Computed values

beryllium boride BeB₂ in P6₃mc; r2SCAN meta-GGA; rigidity modulus: 152 GPa; modulus of elasticity in tension: 352 GPa; vs measured: BeB2 (phase not stated): shear modulus = 154 GPa (ceramic, contains small amount of Be2B, density 2.25 g/cm3)
Al4GeSe3S in P1; r2SCAN+rVV10; rigidity modulus: 29 GPa; modulus of elasticity in tension: 73 GPa